DFT results

* pristine copper (111) substrate, surface Cu atom (bonded to 9 Cu, and to Ti of the adsorbate; 0.1 Å above the adsorbate-free surface's top heavy atom) beside intact adsorbed Ti(NMe2)4, areal coverage of 0.67 per square nanometer: PBEsol ΔSCF on r²SCAN+rVV10 geometries (remark: its lab check passed, but had no case like this) Cu 2p3/2 core-level binding energy (CLBE, Fermi-level reference, aligned to one measured peak) 932.55 eV, XPS chemical shift of Cu 2p3/2 from the substrate component -0.26 eV
* α-alumina (R-3c), complex formed by a Si atom occupying an Al lattice site and a N atom occupying an O lattice site, charge +1, spin 1/2, about C1 symmetry, nucleus: O with 1 Si at 1.86 Å and 3 Al at 1.89 to 2.01 Å, 2.56 Å from the atom with the most spin: HSE06 ¹⁷O HFC principal value Aii (lowest in magnitude) -2.19 MHz, ¹⁷O HFC principal value Aii (second largest in magnitude) -2.22 MHz, ¹⁷O HFC principal value Aii (greatest in magnitude) -19.6 MHz, core-polarization contribution to the ¹⁷O isotropic hyperfine coupling constant 4.42 MHz
* hydrolysis of the Si–O bond of Si(OH)2F-OH in aqueous solution, pure water, 3 explicit water molecules added, via the associative pathway: r²SCAN-D4/SMD//B3LYP-D4 (remark: this method missed its lab check) Gibbs free energy change at 25 °C on going from the separated reactants to transition state 4 (breaking of the Si-O bond) 32.5 kJ mol⁻¹, ΔG(separated reactants → product complex) at 25 °C -0.2 kJ mol⁻¹
* interstitial H near the interface of Al2O3 on cation-terminated In0.5Ga0.5As(001), 5.1 Å into the amorphous Al2O3 from interface 1, the upper cation-terminated (001) face of In0.5Ga0.5As against Al2O3, bonded to 1 O at charge +1, bonded to 2 Al at charge -1: r2SCAN (remark: one site in one model; shallow levels aren't counted; includes a wider rearrangement of the stack) thermodynamically stable charge state for all Fermi levels in the In0.5Ga0.5As gap 1 e
* amorphous 1:1:4 indium-gallium-zinc oxide, O atom (bonded to 3 In and 1 Ga; to 2 In and 1 Ga without the defect; 2.43 Å from the defect) at an O vacancy (charge +2; the missing O was bonded to 1 Ga and 3 Zn; nearest metals Ga at 1.8 Å, Zn at 2.0 Å, Zn at 2.3 Å, Zn at 2.5 Å and Ga at 2.9 Å): HSE06 on r²SCAN geometries (remark: such values missed their lab check; a learned potential made the glass) ¹⁷O quadrupolar coupling constant C_Q -4.69 MHz
* TiAl3 (titanium trialuminide) (I4/mmm), Cr atom occupying an Al lattice site, most favorable crystallographically distinct site: r2SCAN QTAIM atomic charge q(Cr) -0.32 e, atomic magnetic moment of chromium 3.05 μB, Ω_rel 0.8 Å3, closest Cr-Al contact 2.69 angstrom, closest Cr-Ti contact 2.86 angstrom
* amorphous MgSiO3, reaction Si-O + H2 → Si-H + H-O of one molecule with one Si-O bond, at one 1.63 Å bond picked as typical, with the attacked Si bonded to 4 O, and the leaving O to 1 Si and 2 Mg at angles of 117° and 125° to the bond: rev-vdW-DF2 on r²SCAN+rVV10 geometries (remark: the same calculation in r2SCAN+rVV10 missed its lab check on reaction energies; a learned potential made the glass; other bonds change too; the search is unsure in glasses with a metal) energy change on reaction, starting from the free gas and the gas-free glass (negative when favoured) 1.85 eV
* indium gallium oxide (amorphous, 1 In per 2 Ga), O atom (bonded to 2 In and 2 Ga; 2.89 Å from the defect) at an O vacancy (charge +2; the missing O was bonded to 1 In and 3 Ga; nearest metals Ga at 1.8 Å, Ga at 2.3 Å, In at 2.8 Å, Ga at 3.2 Å and Ga at 3.5 Å): r2SCAN (remark: not checked against measurements; a learned potential made the glass; without the cell's charged background, about 0.2 eV higher per unit of positive charge; with the core hole its sign may differ) O 1s XPS binding energy shift (initial-state approximation) referenced to the mean of all O sites in the defect-free film -0.16 eV, initial-state contribution to the O 1s binding energy shift, referenced to the same atom with no defect present -0.13 eV